Simulation summary

Crystal & Symmetry & System & Theory & Surface energy σ [J/m²] \\
\hline
CoTi(110) surface & Pm-3m & 16.6 Å film & MEAM (force field) & 2.78 \\